DFT results

SnGeSi$_{4}$ [#8] was studied in PET-OMat-S (machine-learned potential), where its Debye temperature Θ$_{D}$ from the average sound velocity equals 414.6 K.